Computed values

When CH3CH2I(ads) → CH3CHI(ads) + H(ads) on Ru(0001) at an O precoverage of 9.8 nm⁻² (slab cell with a surface area of 1.02 nm²) is calculated with r²SCAN+rVV10//rev-vdW-DF2 (remark: not checked against measurements), the ΔE_rxn (species adsorbed separately) is 0.37 eV.

When the band of the bend of OH bonded to Si (mixed with the Si-O stretch of OH bonded to Si; the lower in wavenumber of 2 such; one mode per cell) at the reacting site after the step O-HfCl3* + H2O2 → O-HfCl2(OOH)* + HCl (earlier: HfCl4 binds at O-H and loses Cl as HCl) on α-cristobalite SiO2(101) with a single-silanol density of 4.9 nm⁻² (1.6 nm² per periodic cell) is calculated with HSE06-D3(BJ) (remark: not checked against measurements; the product may have lower forms), the infrared intensity I_⊥ (per cell, field perpendicular to the surface plane) is 81 km/mol.

When Al on Ga's site next to Be on Ga's site in beta-Ga2O3 (C2/m) (charge 0, spin 1/2, on the Ga site with 4 O at a mean 1.84 Å and the Ga site with 6 O at a mean 2.00 Å, about C1 symmetry, nucleus: O with 1 Be at 2.01 Å and 2 Ga at 2.08 Å, with the most spin) is calculated with DD-PBE0 on HSE06 geometries, the ¹⁷O A_iso is -52.6 MHz, the electron–nuclear dipolar coupling constant T for ¹⁷O (A∥ = A_iso + 2T) is -134 MHz, the electric quadrupole interaction constant eQV_zz/h of O-17 is -14.4 MHz and the integrated spin magnetization in the atom's Voronoi volume is 0.925 electrons.

When the gas-phase ion-pair formation e⁻ + Zr(tBu)(OMe)3 → Zr(OMe)3⁺ + tBu⁻ + e⁻ is calculated with ωB97M-V//ωB97X-D3(BJ) (remark: not checked against measurements), the 0 K thermochemical limit for the reaction is 8.62 eV.

When an O atom (bonded to 4 In; 2.72 Å from the defect) at an O vacancy holding one H (charge -1; as H on metal; the missing O was bonded to 3 In; nearest metals In at 1.4 Å, In at 2.2 Å, In at 2.6 Å, In at 3.6 Å and Ga at 3.8 Å) in a-In–Ga–Zn–O with cation ratio In:Ga:Zn = 4:1:1 is calculated with LAK on r²SCAN geometries (remark: such values missed their lab check; a learned potential made the glass; metals trap two of the electrons, and in HSE06 such forms are almost never as stable as charge +1; includes a lasting rearrangement of the glass), the ¹⁷O quadrupole coupling constant (C_Q) is -2.23 MHz.

When Co_i in amorphous TeO2 (cell average, taking the minimum-energy configuration from each cell) is calculated with DFT-r2SCAN (remark: not checked against measurements; a learned potential made the glass), the ε(3+/2+) − E_v is 0.52 eV and the ε(2+/0) − E_v is 1.73 eV.

When the reaction Rh(EtCp)(cod)* → Rh(cod)* + (EtCp)* on Rh(111) precovered with 7.6 O per nm² (1.57 nm² cell, cod: 1,5-cyclooctadiene) is calculated with RPBE//rev-vdW-DF2 (remark: includes a transfer of charge that depends on the cell, and is probably overstated; the layer has a lower arrangement that the search missed; the layer rearranges into a higher form than its reference, and a lower one may exist; the search may have missed a lower arrangement of the layer; the saddle is mainly another motion than the bond's breaking; the reactant is unbound in this method, so this means little), the activation barrier relative to the adsorbed reactant is 2.00 eV.

When a C atom (in a molecule with no bond to the surface; bonded to 3 H and Si; one of 6 alike) of intact adsorbed SiMe3(NHSiMe3) on hydroxylated α-Al2O3(0001) (15.3 bridging OH/nm²) (coverage 0.73 × 10¹⁴ cm⁻²) is calculated with HSE06 ΔSCF on r²SCAN+rVV10 geometries (remark: its lab check passed, but had no case like this), the C 1s core ionization energy (relative to the vacuum level of the surface with no adsorbate, calibrated using one experimental peak) is 288.48 eV.

We ran DFT-r2SCAN on an O atom (bonded to 1 In and 2 Zn; 3.20 Å from the defect) at interstitial H (charge -1; as a hydroxyl; nearest metals Ga at 2.4 Å, Ga at 2.5 Å, In at 2.6 Å, In at 2.7 Å and Zn at 3.2 Å) in a-In–Ga–Zn–O with cation ratio In:Ga:Zn = 3:1:2 (remark: such values missed their lab check; a learned potential made the glass; it may ionize in a larger cell; metals trap two of the electrons, and in HSE06 such forms are almost never as stable as charge +1) and found that its ¹⁷O quadrupole coupling constant (C_Q) is 2.42 MHz and its EFG asymmetry parameter η is 0.58.

We ran LDA on r²SCAN+rVV10 geometries on a wurtzite Zn0.67Mg0.33O(0001) film sandwiched between two Pd(111) electrodes under short-circuit boundary conditions (t_FE = 8 cation layers, ordered alloy (minority-cation zigzag chains), Pd (fcc) strained to the FE, abrupt interfaces, single domain) (remark: not checked against measurements; sensitive to spin) and found that its out-of-plane electric field E_z inside the film (negative if antiparallel to P) is 1.1 MV/cm.

We ran r²SCAN on HSE06 geometries on a copper-on-lanthanum substitution (Cu(La)) in A-type lanthanum sesquioxide (charge -1, spin 1/2, about Cs symmetry, nucleus: La with 7 O at 2.34 to 2.94 Å, 5.01 Å from the atom with the most spin) (remark: hardly checked against measurements for such a metal; the isotropic part lacks core polarization) and found that its ¹³⁹La isotropic hyperfine coupling constant is 10.6 MHz and its anisotropic ¹³⁹La hyperfine coupling constant b (A∥ = a + 2b) is 3.02 MHz.

We ran DD-r²SCAN on the complex formed by a nitrogen-on-phosphorus substitution and a silicon-on-gallium substitution (N(P)–Si(Ga)) in zinc-blende gallium monophosphide (minimum-energy configuration at every charge state) (remark: not checked against measurements) and found that its ε(0/1-) − E_v is 1.83 eV, its pressure coefficient of the (0/-1) charge transition level with respect to the valence band edge is 30 meV/GPa and its pressure coefficient of E_C − ε(0/-1) is -48 meV/GPa.